DFT results

amorphous SiO2 with 4.1 OH per nm², reaction O-H* + SiMe3(OMe) → O-SiMe2(OMe)* + CH4 (first ligand exchange), 1.45 nm² cell / r2SCAN+rVV10 (remark: one patch of a glass that a learned potential made; the reference surface relaxed to a lower form) / R(H-C) in the transition-state geometry, new bond 1.22 Å / R(Si-O) in the transition-state geometry, new bond 2.95 Å / TS bond length of the O–H bond that is cleaved 1.55 Å / TS bond length of the Si–C bond that is cleaved 2.09 Å / lower limit of the transition-state imaginary frequency 282 cm⁻¹